First-principles data

| crystal | system | method | remark | segregation energy from the film's middle (negative if favorable) [eV per N] |
|---|---|---|---|---|
| a free-standing (100) film of 6 cation layers cut from polar orthorhombic (Pca21) Hf0.5Zr0.5O2 | polar axis c, Hf and Zr in alternate planes, 1×2 cell, bare, doped with 1 N for O and 1 F for O per 51 Å² cell, dopants in the second cation layer at the face with the lower vacuum level before doping | r2SCAN+rVV10 | this method missed its lab check; the doped film is only metastable; the doped film is only metastable with the dopants in the middle | -0.092 |